{"formula": "Ru(0001), with a quarter layer of O in hcp hollows (2×2) versus amorphous Si3N4 with 4.3 NH2 and 4.3 NH per nm²", "case": "initial uptake of MoF6 with no inhibitor, at 10 Pa precursor", "xc": "transition-state theory on rev-vdW-DF2//r²SCAN+rVV10 (no better than guessing on published processes)", "remark": "this method missed its lab check on sticking probabilities; first steps on ideal surfaces, not a film's selectivity; one patch of a glass that a learned potential made; the limits are for a further step that takes 1 s or no time; the slab has a lower form; this approach missed its lab check on selectivity", "lower limit of log10 of the uptake rate on O-covered Ru over that on Si3N4 (250 °C)": -0.6, "lower limit of log10 of the uptake rate on O-covered Ru over that on Si3N4 (400 °C)": -2.8, "lower limit of log10 of the uptake rate on O-covered Ru over that on Si3N4 (550 °C)": -4.2, "upper limit of log10 of the uptake rate on O-covered Ru over that on Si3N4 (250 °C)": 2.2, "upper limit of log10 of the uptake rate on O-covered Ru over that on Si3N4 (400 °C)": 2.4, "upper limit of log10 of the uptake rate on O-covered Ru over that on Si3N4 (550 °C)": 2.3}